Computed values

r2SCAN+D3(BJ)-ATM gives tin replacing arsenic (Sn_{As}) (next to 1 Al and 3 Ga) in Al₃Ga₃P₄As₂ (Pm) (1 out of 4) (remark: doubtful) a total spin moment per cell of 0.111 μ_B and a maximum local spin moment of 0.021 μ_B.
r2SCAN+rVV10 gives Zn substituting for Cd in Cd2MnSbO6 (C2/m) (1 in 8) (remark: not the ground state) a total spin moment per cell of 16 μ_B and a maximum local spin moment of 3.452 μ_B.
r2SCAN+SOC gives the (101) surface of PtAu4 (I4/m) (3.4 Å film) (remark: doubtful: it includes the strain energy of another functional's geometry) an E_surf of 1.29 J m-2.
HSE06 predicts that neutral antisite vanadium on the phosphorus sublattice in a sheet of VPO₅ (28-site supercell) has a theoretical largest spacing between adjacent energy levels near the Fermi level of 3.296 eV and a theoretical electronic gap between occupied and empty levels of 3.296 eV.
PBEsol+DMFT gives LaNiO3 (Imma) a largest lasting magnetic moment of any d shell in the paramagnetic regime of 0.573 μ_B and a largest unscreened (instantaneous) d-shell local moment of 1.356 μ_B.
PBEsol gives TlBa₂PCl₂ (11-20) (P-6m2) (8.9 Å thick) an IP of 2.88 eV.
r2SCAN predicts that Ga₄V₂Zr (I4/mmm) has a bulk modulus B0 of 145 GPa.
N12 predicts that FeCsI₄ (P2₁/c) (remark: not the ground state) has a theoretical largest spacing between adjacent energy levels near the Fermi level of 0.423 eV and a theoretical electronic gap between occupied and empty levels of 0.423 eV.